Formula, Space group, Method, Result
IrCd5, P-62m, r²SCAN, magnetic moment 0.00 μB per atom
orthorhombic CuLa₂RbS₃Te, Cmcm, HSE06, calculated energy band gap 2.31 eV
Li2SnF6, P-31m, r2SCAN+rVV10, mass per unit volume 4.36 g/cc; decomposition energy (negative if stable) -82 meV/atom; cohesive energy per atom 4.37 eV/atom
cubic Li₂HgPb intermetallic, Fm-3m, r²SCAN, r2SCAN logarithmically averaged phonon energy ħω_log 5.9 meV; intrinsic London penetration depth calculated with r²SCAN 35 nm; clean-limit coherence length (r2SCAN) 210 nm; relative spread of the superconducting gap Δk across the Fermi surface in r2SCAN 32 %; electron–phonon coupling constant times mean square phonon energy in r2SCAN 160 meV²
orthorhombic YPdGa₂ intermetallic, Cmcm, GGA-PBEsol, phonon-limited TCR at 300 K 0.35 % per K
rhombohedral cesium oxide, R-3m, r²SCAN, electron effective mass 0.46 mₑ
BaTeS3, P21/m, HSE06, "calculated smallest direct band-gap energy Eg,dir 2.50 eV"
SrPd2H2, P6/mmm, r²SCAN, average volume per atom 14.2 Å3/atom